HISS gives the platinum palladium nickel silicide PtPd3Ni4Si8 (space group Pm) a density of states within about 0.4 eV of the Fermi level of 0.197 states/eV per atom.

r2SCAN gives the point defect Cu_Ir in intermetallic SrLaIr2Ga2 (space group P-3m1) (sublattice concentration 1/8) a density of states within about 0.4 eV of the Fermi level of 0.562 states/eV per atom.